Computed values

InGaZnO₄ with an amorphous structure, O atom (bonded to 1 Ga and 2 Zn; 3.78 Å from the defect) at interstitial H (charge -1; as a hydroxyl; nearest metals Zn at 2.6 Å, Zn at 2.7 Å, In at 2.7 Å, Ga at 3.1 Å and Ga at 3.3 Å) / LAK on r2SCAN geometries (remark: such values missed their lab check; a learned potential made the glass; metals trap two of the electrons, and in HSE06 such forms are almost never as stable as charge +1; includes a lasting rearrangement of the glass) / C_Q(¹⁷O) 4.61 MHz